{"formula": "Fe₂O₉S₂", "sg": "C2/m", "xc": "r2SCAN+U", "compression modulus [GPa]": 57}
{"formula": "MoBa₃O₆", "sg": "P2₁/c", "xc": "r²SCAN", "compression modulus [GPa]": 103}
{"formula": "Ta3AlC2", "sg": "P63/mmc", "xc": "r²SCAN", "compression modulus [GPa]": 238}
{"formula": "Rb₂Ge₂S₅", "sg": "C2/c", "xc": "r2SCAN+rVV10", "compression modulus [GPa]": 17}
{"formula": "HfWO4", "sg": "C2/m", "xc": "r²SCAN", "compression modulus [GPa]": 172}
{"formula": "Y2Ir2Si", "sg": "C2/c", "xc": "r²SCAN", "compression modulus [GPa]": 132}
{"formula": "WSi", "sg": "P4/nmm", "xc": "r²SCAN", "compression modulus [GPa]": 257}
{"formula": "Cu6MoO8", "sg": "R-3", "xc": "r2SCAN+U+rVV10", "compression modulus [GPa]": 157}